DFT results

With PBE+D3(BJ), we obtain for ordered WSe$_{1.25}$S$_{0.75}$ in Cm (-3.6% (100) biaxial strain) a volume of 17.9 Å³ per atom.